{"compound": "Ca2V2O7 (calcium vanadium oxide)", "space_group": "P-1, triclinic", "system": "(001) surface", "method": "band alignment (HSE06, as a correction to r2SCAN)", "remark": "about 0.3 eV more on a face of like energy", "HSE06 valence band offset (hole barrier) from GaN [eV]": 1.51}